Compound; Space group; Method; Volume per atom [Å³ per atom]
rhombohedral AlB4P5; R3m; PBEsol; 13